formula & system & method & remark & fraction of the CBM state localized on layer 2 from the bottom [%] & fraction of the CBM state localized on layer 3 from the bottom [%] \\
\hline
stack of MoSe2, MoSe2 and WSe2 (bottom to top) in AbA BcB CaC stacking & stacking listed bottom to top, anions in uppercase, layers strained to a common in-plane lattice constant & r²SCAN+rVV10 & not checked against measurements & 0.00 & 0.00 \\
stack of MoS2, MoS2 and WS2 (bottom to top) in AbA BcB AbA stacking & stacking listed bottom to top, anions in uppercase, layers strained to a common in-plane lattice constant & r²SCAN+rVV10 & not checked against measurements & 0.00 & 0.00 \\
AbA-BcB-CbC-stacked 3-layer MoSe2 & stacking notation starts at the bottom, capitals mark anions & HSE06 on r²SCAN+rVV10 geometries & not checked against measurements & 47 & 25 \\
3-layer stack of H-MoTe2 in AbA BcB AbA stacking & stacking notation starts at the bottom, capitals mark anions & HSE06 on r²SCAN+rVV10 geometries & not checked against measurements & 42 & 29 \\